Computed values

Calculations on the gas-phase dissociative electron attachment e⁻ + LaCl2I → LaClI + Cl⁻ with r2SCAN-D4//ωB97X-D3(BJ) (remark: not checked against measurements) yield a thermochemical threshold energy at 0 K of 1.68 eV.
With DD-r2SCAN, we obtain for N on O's site in InGaZnO4 (P2/m) (with its cations ordered, on the O site with 2 Ga + 2 Zn neighbours at a mean 1.99 Å, net spin 1 μB at charge +2 and 2 μB at charge +1, in a metastable form at charge +1) (remark: one charge is never the lowest (negative U); from an extrapolated curve; such barriers missed their lab check, and real ones can be far lower) a classical capture barrier from the configuration-coordinate curves (electron capture at charge +2) of 0.07 eV, a Marcus capture barrier (electron capture at charge +2) of 0.10 eV and a Marcus capture barrier (hole capture at charge +1) of 1.79 eV.